When HF adsorption on Si-terminated MnP-type RhSi(011), axes ordered b < a < c is calculated with detailed balance with unit sticking on r2SCAN+rVV10//rev-vdW-DF2 (remark: the same calculation in rev-vdW-DF2 missed its lab check on binding energies), the log10 of the desorption rate constant in s⁻¹ (200 °C) is 10.4, the log10 of the desorption rate constant in s⁻¹ (300 °C) is 11.0 and the log10 of the desorption rate constant in s⁻¹ (400 °C) is 11.3.
We ran detailed balance with unit sticking on optB88-vdW//rev-vdW-DF2 on MoO2F2* on Mo(110) (remark: the same calculation in rev-vdW-DF2 missed its lab check on binding energies) and found that its log10 of the desorption rate constant in s⁻¹ (200 °C) is -25.1, its log10 of the desorption rate constant in s⁻¹ (300 °C) is -17.6 and its log10 of the desorption rate constant in s⁻¹ (400 °C) is -12.4.
When Al(CH3)F2* on Rh(111) is calculated with detailed balance with unit sticking on r2SCAN+rVV10//rev-vdW-DF2 (remark: the same calculation in rev-vdW-DF2 missed its lab check on binding energies; some starts fell apart, so it may be short-lived; the slab's lower magnetic state isn't used), the log10 of the desorption rate constant in s⁻¹ (200 °C) is 0.2, the log10 of the desorption rate constant in s⁻¹ (300 °C) is 3.1 and the log10 of the desorption rate constant in s⁻¹ (400 °C) is 5.0.
We ran detailed balance with unit sticking on optB88-vdW//rev-vdW-DF2 on cyclo[CH2CH2CH2CHCH] adsorbed on Si-terminated C49-TiSi2(021) (axes a < c < b) (remark: the same calculation in rev-vdW-DF2 missed its lab check on binding energies) and found that its log10 of the desorption rate constant in s⁻¹ (200 °C) is 5.4, its log10 of the desorption rate constant in s⁻¹ (300 °C) is 7.6 and its log10 of the desorption rate constant in s⁻¹ (400 °C) is 9.1.